Computed values

Q: What does r²SCAN+rVV10 give for AuAg5Te4 [C2/m]?
A: The CIELAB lightness is 69, the CIE 1976 a* coordinate is 0.00, the yellowness (b*) is -2 and the chroma in the CIE L*a*b* colour space is 2.

Task: estimate the r2SCAN result for Sn2Au3Ca [C2/m].
Answer: CIELAB lightness 83, CIE 1976 a* coordinate 1, yellowness (b*) 3 and chroma in the CIE L*a*b* colour space 3

Q: What does r2SCAN give for PdNbP [Pnma]?
A: The CIELAB lightness is 75, the CIE 1976 a* coordinate is 0.00, the yellowness (b*) is 4 and the chroma in the CIE L*a*b* colour space is 4.

Task: estimate the r2SCAN result for Rh4Mn3Ge [I4/mmm].
Answer: CIELAB lightness 76, CIE 1976 a* coordinate 0.00, yellowness (b*) 4 and chroma in the CIE L*a*b* colour space 4

Q: What does r2SCAN give for Al4Ga5Zn [C2/m]?
A: The CIELAB lightness is 93, the CIE 1976 a* coordinate is 0.00, the yellowness (b*) is -2 and the chroma in the CIE L*a*b* colour space is 2.

Task: estimate the r2SCAN result for Ru2NbAl [P4/mmm].
Answer: CIELAB lightness 80, CIE 1976 a* coordinate -1, yellowness (b*) 2 and chroma in the CIE L*a*b* colour space 2

Q: What does r2SCAN give for Ru3UB2 [P6/mmm]?
A: The CIELAB lightness is 79, the CIE 1976 a* coordinate is 0.00, the yellowness (b*) is 0.00 and the chroma in the CIE L*a*b* colour space is 1.

Task: estimate the r2SCAN result for SrZnAl [Pnma].
Answer: CIELAB lightness 83, CIE 1976 a* coordinate -4, yellowness (b*) 8 and chroma in the CIE L*a*b* colour space 9

Q: What does r2SCAN give for Al2GaAg3 [P21/m]?
A: The CIELAB lightness is 88, the CIE 1976 a* coordinate is 0.00, the yellowness (b*) is -2 and the chroma in the CIE L*a*b* colour space is 2.

Task: estimate the r2SCAN result for ordered Mg0.5Zn0.5In7 [P4/mmm].
Answer: CIELAB lightness 96, CIE 1976 a* coordinate 0.00, yellowness (b*) 0.00 and chroma in the CIE L*a*b* colour space 0.00

Q: What does r2SCAN give for Sn3Ca3Sr4N2 [Cmmm]?
A: The CIELAB lightness is 69, the CIE 1976 a* coordinate is -3, the yellowness (b*) is -1 and the chroma in the CIE L*a*b* colour space is 3.

Task: estimate the r2SCAN result for SnRh4Y5 [P4/mmm].
Answer: CIELAB lightness 73, CIE 1976 a* coordinate 3, yellowness (b*) 5 and chroma in the CIE L*a*b* colour space 6